Simulation summary

Compound  Symmetry  Method  Remark  Average nearest-neighbor distance at the 6-coordinate Zr site [Å]
N8NbZr7  #12  DFT-PBEsol  -  2.265
N2TiZr  #5  DFT-PBEsol  -  2.228
Zr4S5Se3  Pm  PBE+D3(BJ)  -  2.605
ZrPtSe4  C2/m  PBE+D3(BJ)  -  2.676
Te4TiZr  #10  rev-vdW-DF2  -  2.881
Hf2TiZrO8  P2/m  DFT-PBE  -  2.106
C2TaZr  #10  DFT-PBE  -  2.322
C3Hf2N3Zr4  #8  DFT-r2SCAN  -  2.326
GeHfO8Zr2  #8  DFT-PBE  -  2.100
Sr2ZrSnO6  P4/mbm  DFT-PBE  doubtful  2.099